DFT results

At the AM05 level, Al incorporated on the Cd sublattice (site 2 of 2) in monoclinic Zn2CdS3 (No. 8) (1 in 6) shows a calculated width of the largest electronic gap close to EF of 1.753 eV and a calculated HOMO-LUMO gap of 0.000 eV.